First-principles data

Compound, Space group, System, Theory, Remark, net magnetization [μB/atom], experiment
GdCo2Ge2, I4/mmm, -, rev-vdW-DF2+U+SOC, not the ground state, 1.43, -
RuFe2ZnC, P4/mmm, -, PBEsol+SOC, -, 0.77, -
defect chalcopyrite cobalt thiogallate, -, spins 120° spiral, PBEsol, -, 0.00, -
TaCo2, Fd-3m, at 12 GPa, HSE06, -, 0.69, -
Fe6CGe2, P-62m, -, PBEsol, -, 1.31, -
C30H15IN9, P1, -, HSE06+D3(BJ), -, 0.02, -
NbCoNiAl, F-43m, -, PBEsol, -, 0.18, -
PtCuNi, P3m1, -, r2SCAN+rVV10, doubtful, 0.29, -
barium chromate(V), R-3m, +0.75% biaxial strain in the (10-10) plane, r2SCAN+SOC, -, 0.15, -
Sr2Cu2Cr2TeS5, Pm, on the lattice of Ba2Cu2Cr2TeS5, WC, -, 0.50, -
Sr2CrO3H, Immm, -, rVV10+U, not the ground state, 0.43, -
URu2Si2, I4/mmm, -, PBEsol, not the ground state, 0.29, -
IrNi6Ag, P4/mmm, -, r2SCAN+rVV10, -, 0.68, -
ZrMnGe, P-62m, spins up-up-down, LDA, doubtful: it relaxed to a cell whose proportions differ from the given one's by over 8%, 0.00, -
LaMnSbO6, P312, at 3 GPa, PBEsol, -, 0.33, -
GdNiGa4Ge2, R-3m, -, PBEsol, -, 0.87, -
FeCoPd2, Pmmm, -, PBEsol, -, 1.37, -
LuCoF5, C2/c, -, WC, -, 0.43, -
MnFePt4Ga2, P4/mmm, -, r²SCAN, -, 0.97, -
UPb3, P4/mmm, -, HSE06, -, 0.00, -
Na3NpO4, Fmmm, -, HSE06, -, 0.25, -
Cs2CrF5, P4/mmm, on the lattice of Cs2MoF5, HSE06, -, 0.00, -
Ti8CoPd3, P4/mmm, +3% biaxial strain in the (110) plane, SCAN+rVV10, -, 0.06, -
FeF2, I4/mmm, -, PBEsol, -, 0.00, "FeF2 (amorphous): saturation moment per atom = 1.3 μB (film, approximate; saturated at high field, below 21 K, magnetization)"